First-principles data

Compound & Theory & Remark & Result \\
\hline
Al(111) (Fm-3m)/Nd$_2$O$_3$(0001) (P-3m1) interface & r2SCAN+rVV10 & this method failed a lab check: work of separation & ideal work of separation 1.03 J/m2 \\
ScPt$_3$(100) (Pm-3m)/CaF$_2$(110) (Fm-3m) interface, fit 4 & r2SCAN+rVV10 & this method failed a lab check: work of separation & ideal work of separation 0.872 J/m2 \\
KSmS$_2$(10-14) (R-3m)/MoTe$_2$(0001) (P6$_3$/mmc) interface, fit 2 & r2SCAN+rVV10 & - & ideal work of separation 0.328 J/m2; shortest distance across the interface 3.65 Å; interface dipole potential step ΔV -0.197 eV \\
Pt(111) (Fm-3m)/Pt$_3$Ge$_2$(001) (Pnma) interface & r2SCAN+rVV10 & - & ideal work of separation 2.92 J/m2; shortest distance across the interface 2.35 Å; Φ(Pt) − Φ(Pt$_3$Ge$_2$) 0.946 eV \\